First-principles data

Calculations on the gas-phase dissociation TiCpF3 → TiCpF2 + F with r2SCAN-D4//ωB97X-D3(BJ) (remark: not checked against measurements) yield a bond dissociation energy at 0 K of 5.62 eV.
With ωB97M-V//ωB97X-D3(BJ), we obtain for the gas-phase dissociation dmbd → CH3CCH2 + CH3CCH2 (parent molecule: 2,3-dimethyl-1,3-butadiene) (remark: not checked against measurements) a bond dissociation energy at 0 K of 4.61 eV.
With PBE0-D3(BJ)//ωB97X-D3(BJ), we obtain for the dissociation of GaCl₂(AsH₃) into GaCl(AsH₃) and Cl in the gas phase (remark: not checked against measurements) a bond dissociation energy at 0 K of 2.36 eV.
Calculations on the gas-phase dissociation IrCp(N2) → IrCp + N2 with B2GP-PLYP-D3(BJ)//ωB97X-D3(BJ) (remark: not checked against measurements) yield a bond dissociation energy at 0 K of 1.64 eV.
Calculations on the gas-phase dissociation Co(SiH3)(CO)4 → Co(SiH3)(CO)3 + CO with ωB97M-V//ωB97X-D3(BJ) (remark: not checked against measurements) yield a bond dissociation energy at 0 K of 1.39 eV.
Calculations on the gas-phase dissociation CH2OMe → CH3OCH + H (parent molecule: methoxymethyl radical) with CCSD(T)//ωB97X-D3(BJ) (remark: not checked against measurements) yield a bond dissociation energy at 0 K of 3.39 eV.
With B2GP-PLYP-D3(BJ)//ωB97X-D3(BJ), we obtain for the gas-phase dissociation MoOCl(OtBu) → MoO(OtBu) + Cl (remark: not checked against measurements) a bond dissociation energy at 0 K of 4.38 eV.
With r2SCAN-D4//ωB97X-D3(BJ), we obtain for the gas-phase diatomic LiH dissociating to Li + H (remark: not checked against measurements) a bond dissociation energy at 0 K of 2.28 eV.
With B2GP-PLYP-D3(BJ)//ωB97X-D3(BJ), we obtain for vapor-phase Bi(OH)₃ splitting into neutral Bi(OH)₂ and OH fragments (remark: not checked against measurements) a bond dissociation energy at 0 K of 3.37 eV.
With ωB97M-V//ωB97X-D3(BJ), we obtain for the dissociation of SnHBr into SnBr and H in the gas phase (remark: not checked against measurements) a bond dissociation energy at 0 K of 2.49 eV.
With ωB97M-V//ωB97X-D3(BJ), we obtain for the gas-phase dissociation Ni(CO)3(CNMe) → Ni(CO)2(CNMe) + CO (CNMe: methyl isocyanide) (remark: not checked against measurements) a bond dissociation energy at 0 K of 0.95 eV.
With ωB97M-V//ωB97X-D3(BJ), we obtain for the dissociation of CCl₂Br into CClBr and Cl in the gas phase (remark: not checked against measurements) a bond dissociation energy at 0 K of 2.91 eV.
With PBE0-D3(BJ)//ωB97X-D3(BJ), we obtain for the gas-phase dissociation Hthd → (CH3)2CC(OH)CHC(O)C(CH3)3 + CH3 (parent molecule: 2,2,6,6-tetramethyl-3,5-heptanedione (enol)) (remark: not checked against measurements) a bond dissociation energy at 0 K of 2.96 eV.
With PBE0-D3(BJ)//ωB97X-D3(BJ), we obtain for the gas-phase dissociation TaCl3(OMe) → TaCl2(OMe) + Cl (remark: not checked against measurements) a bond dissociation energy at 0 K of 4.35 eV.
Calculations on the gas-phase dissociation ZrH3Cl → ZrH2Cl + H with r2SCAN-D4//ωB97X-D3(BJ) (remark: not checked against measurements; a structure keeps a stray imaginary mode) yield a bond dissociation energy at 0 K of 2.97 eV.
With PBE0-D3(BJ)//ωB97X-D3(BJ), we obtain for the dissociation of MoH(CO)₅ into Mo(CO)₅ and H in the gas phase (remark: not checked against measurements) a bond dissociation energy at 0 K of 1.49 eV.
Calculations on the gas-phase dissociation SnMe(OH)2 → Sn(OH)2 + CH3 with r2SCAN-D4//ωB97X-D3(BJ) (remark: not checked against measurements) yield a bond dissociation energy at 0 K of 0.74 eV.
Calculations on the gas-phase dissociation C5F12 → n-C4F9 + CF3 (parent molecule: perfluoropentane) with ωB97M-V//ωB97X-D3(BJ) (remark: not checked against measurements) yield a bond dissociation energy at 0 K of 3.94 eV.
With B2GP-PLYP-D3(BJ)//ωB97X-D3(BJ), we obtain for the dissociation of CoF(NH₂) into Co(NH₂) and F in the gas phase (remark: not checked against measurements) a bond dissociation energy at 0 K of 5.64 eV.
Calculations on the gas-phase dissociation GeMeEt → GeEt + CH3 with r2SCAN-D4//ωB97X-D3(BJ) (remark: not checked against measurements) yield a bond dissociation energy at 0 K of 2.53 eV.
With PBE0-D3(BJ)//ωB97X-D3(BJ), we obtain for the gas-phase dissociation GeH3(vinyl) → GeH3 + C2H3 (remark: not checked against measurements) a bond dissociation energy at 0 K of 3.54 eV.
Calculations on the gas-phase diatomic SiF dissociating to Si + F with CCSD(T)//ωB97X-D3(BJ) (remark: not checked against measurements) yield a bond dissociation energy at 0 K of 6.04 eV.
With r2SCAN-D4//ωB97X-D3(BJ), we obtain for vapor-phase W(C₆H₆)(CO)₃ splitting into neutral W(CO)₃ and C₆H₆ fragments (remark: not checked against measurements) a bond dissociation energy at 0 K of 3.24 eV.
Calculations on the gas-phase dissociation MoCp2(NH2) → MoCp2 + NH2 with B2GP-PLYP-D3(BJ)//ωB97X-D3(BJ) (remark: not checked against measurements) yield a bond dissociation energy at 0 K of 2.46 eV.
Calculations on the gas-phase dissociation LaCl2(NEtMe) → LaCl(NEtMe) + Cl with r2SCAN-D4//ωB97X-D3(BJ) (remark: not checked against measurements) yield a bond dissociation energy at 0 K of 5.36 eV.
Calculations on the gas-phase dissociation SiH3(OEt) → SiH3 + OEt with CCSD(T)//ωB97X-D3(BJ) (remark: not checked against measurements; a structure keeps a stray imaginary mode) yield a bond dissociation energy at 0 K of 4.74 eV.
With r2SCAN-D4//ωB97X-D3(BJ), we obtain for the dissociation of HNO into NO and H in the gas phase (remark: not checked against measurements) a bond dissociation energy at 0 K of 1.88 eV.
With ωB97M-V//ωB97X-D3(BJ), we obtain for the gas-phase dissociation EtPO3H2 → PO(OH)2 + C2H5 (parent molecule: ethylphosphonic acid) (remark: not checked against measurements) a bond dissociation energy at 0 K of 3.90 eV.
Calculations on vapor-phase RhI(CO)₃ splitting into neutral RhI(CO)₂ and CO fragments with ωB97M-V//ωB97X-D3(BJ) (remark: not checked against measurements) yield a bond dissociation energy at 0 K of 1.40 eV.
With r2SCAN-D4//ωB97X-D3(BJ), we obtain for the gas-phase dissociation BCl(NMe2) → B(NMe2) + Cl (remark: not checked against measurements) a bond dissociation energy at 0 K of 4.15 eV.
Calculations on the gas-phase dissociation 2-C4F8 → CF3CFCFCF2 + F (parent molecule: (E)-octafluoro-2-butene) with B2GP-PLYP-D3(BJ)//ωB97X-D3(BJ) (remark: not checked against measurements) yield a bond dissociation energy at 0 K of 4.81 eV.
Calculations on the dissociation of InH₃(CO) into InH₂(CO) and H in the gas phase with B2GP-PLYP-D3(BJ)//ωB97X-D3(BJ) (remark: not checked against measurements) yield a bond dissociation energy at 0 K of 3.00 eV.